Simulation summary

* Ruddlesden-Popper Sr3Fe2O6 (I4/mmm), (001) surface: r2SCAN (remark: on (001), next to O and Sr) activation barrier E_a for H2(ads) dissociation calculated with the r2SCAN functional 1.79 eV, activation barrier E_a for dissociative adsorption of H2(g) calculated with the r2SCAN functional 1.705 eV, r2SCAN transition-state energy for H2 dissociation 1.71 eV
* HfN4Zr2 (Pnma, No. 62): HSE06 calculated minimum direct band gap 0.64 eV, calculated fundamental gap including spin–orbit effects 0.64 eV
* Cd2MgSe3 (Imm2, No. 44): HSE06 calculated E_g 2.16 eV
* eta2-AlCu (C2/m, No. 12), (10-1)-oriented surface: r2SCAN workfunction 4.41 eV
* Ag2Ga2S3Se (C2, No. 5): an optimally tuned hybrid (PBE-based, with a spin-orbit correction) calculated smallest vertical gap minus fundamental gap at the optimally tuned hybrid level 0.00 eV
* FeSi-type manganese silicide, (100)-oriented surface: r2SCAN E_surf 1.86 J/m2
* cadmium titanium oxide (CdTiO3) (Pna21, No. 33), (010)-oriented surface: r2SCAN+rVV10 valence band maximum below the vacuum level 6.77 eV
* LiPdTe (F-43m, No. 216), (331)-oriented surface: r2SCAN E_surf 0.62 J/m2
* Sb3Te6Y (R-3m, No. 166): r2SCAN+rVV10 magnetization M 0.00 Bohr magnetons per atom
* GeNbPt (Pnma, No. 62), (210)-oriented surface: RPBE adsorption energy of atomic carbon at the GGA-RPBE level 2.41 eV
* PaTc2Ti (Fm-3m, No. 225), (100)-oriented surface: r2SCAN E_surf 1.72 J/m2
* Ba7Ti2Nb4O21 (R-3m): fully quasi-harmonic phonons in HSE06 (with r2SCAN's k-mesh correction) average linear thermal expansion coefficient at 300 K (HSE06, full QHA) 13.6 ppm/K
* ordered Mg0.25Zn0.75S (P-43m, No. 215), As replacing S (As_S): the study of a defect (r2SCAN, against HSE06's band edges) ΔH_f of the defect at E_F = E_VBM + E_g/2 in its most favorable growth limit 1.15 eV
* Cu2ZnGeTe4 (I-4): r2SCAN+rVV10 K_0 57 GPa
* Sr3Fe2O7 (I4/mmm): a learned potential, on slabs that it relaxed and DFT didn't ⟨γ⟩_Wulff (MLIP-relaxed slabs, not DFT-relaxed) 0.943 J/m2, percentage area of the dominant form in the equilibrium habit, from slabs optimised with a machine-learned interatomic potential and not DFT 41 %, equilibrium crystal shape (ECS) flatness (slabs relaxed by ML potential, not DFT) 1.32, elongation of the Wulff construction from slabs optimized with a machine learning interatomic potential but not with DFT 1, ECS sphericity from MLFF-relaxed slabs without DFT relaxation 0.86
* B36Sc17V (R-3m, No. 166), (10-11)-oriented surface: r2SCAN E_surf 2.92 J/m2